crystal & case & theory & remark & result \\
\hline
amorphous In-Ga-Zn-O (In:Ga:Zn = 2:1:3) & Zn atom (bonded to 4 O at 1.99 to 2.05 Å), defect-free, melt-quenched sample 5 & r2SCAN with semicore states & such values missed their lab check; a learned potential made the glass & ⁶⁷Zn quadrupolar coupling constant C_Q 18.1 MHz \\
hydroxylated monoclinic ZrO2(-111) with 2.3 terminal OH, 2.3 bridging OH and 2.3 H2O per nm², with SiH2Cl2 adsorbed & associative (non-dissociative) adsorption at 0.75 nm⁻² & rev-vdW-DF2//r2SCAN+rVV10 & not checked against measurements; partly dissociated, with a bond stretched by over 18%; at best metastable, as a reacted form is lower in r2SCAN+rVV10; a bond of the surface opens & adsorption energy, defined as E(adsorbate/surface) − E(surface) − E(free adsorbate) -1.13 eV \\